Computed values

crystal; system; method; remark; molecular adsorption energy (negative if bound) [eV]
amorphous HfO2 at an OH density of 6.7 per nm² with adsorbed Mo(cht)(CO)2*, formed by loss of CO from Mo(cht)(CO)3; H2 adsorbed, 1.19 nm² cell; ωB97M-V//r2SCAN+rVV10; "not checked against measurements; one patch of a glass that a learned potential made; the precursor's own reaction is doubtful; the reference surface relaxed to a lower form"; -0.12
pristine (100) surface of TiN; bis(cyclopentadienyl)nickel adsorbed, 1.16 nm² cell; rev-vdW-DF2//r2SCAN+rVV10; "not checked against measurements; the adsorbed molecule has a nearly broken bond"; -1.93